Simulation summary

formula, space group, system, method, remark, result
orthorhombic NbZnF₆, Immm, -, GGA-PBEsol, -, cell volume per atom 15.9 Å3/atom
BaMgGa, P4/nmm, "Si substituting for Ga, 1 in 8", GGA-PBEsol, -, mean density of states in a window of roughly ±0.4 eV centred on EF 0.693 states/eV per atom
orthorhombic Ta₃Sc₃Cd₂Mg, Fmm2, -, GGA-PBEsol, -, volumetric mass density 8.687 g/cc; avg. NN distance rNN 2.894 Å; cell length a 4.072 Å; lattice constant b 12.36 Å; length of lattice vector c 14.08 Å; mean bond length at the Mg site for 12-fold coordination 3.086 Å
MnFe2PtNi2, Pm, "Li substituting for Ni (next to 6 Fe, 2 Mn, 3 Ni and 1 Pt), 12.5% Li", r2SCAN meta-GGA, -, mean density of states in a window of roughly ±0.4 eV centred on EF 0.583 states/eV per atom; spin polarisation near the Fermi level -54.19 %; total spin moment ms of the cell 46.41 μ_B; max. atomic spin moment ms 3.867 μ_B
Ti5In3, P63/mcm, "Cd substituting for In, 1 in 12", r2SCAN meta-GGA, -, cell length a 8.056 Å; length of lattice vector c 5.433 Å; average of the 11 shortest interatomic distances from the doping site 2.930 Å; atomic volume change ΔΩ/Ω0 -0.189 %
trigonal NbZr₂Hf₂S₁₀, P3m1, "point defect I(S) (site 4 of 10), 1 of 30 replaced", r2SCAN+D3(BJ), -, mean density of states in a window of roughly ±0.4 eV centred on EF 0.280 states/eV per atom
chalcopyrite CGSe, -, "point defect Zr(Cu), 1 of 8 replaced", r2SCAN meta-GGA, -, substitution energy E_sub 1.14 eV
Ga₃PtBa, -, "thin (100)-oriented layer, approximately 11 Å thick, with In on the outermost Ga sites", r2SCAN meta-GGA, -, electron work function 3.56 eV
NaMgAsO4, I-4, "Mo substituting for As, 1 in 5", Hartree-Fock, doubtful, computed max. energy gap near EF 10.62 eV
tetragonal SnNi₂U₂, P4/mbm, "(100) surface, 13.3 Å thick film", DFT-LDA, -, magnetic moment per atom 0.33 μ_B/atom
V8Mo4Cr, C2/m, "(110) surface, 7.6 Å film", WC, -, electron work function 3.49 eV
monoclinic Zn₅MgCd₂Te₈, Cm, -, HSE06 hybrid DFT, -, formation energy -0.65 eV atom⁻¹